DFT results

CdMg3O4 (space group Pm-3m) by MACE-MPA-0 (machine-learned potential) -> mixing energy relative to MgO and CdO in the Fm-3m structure 124.2 meV/atom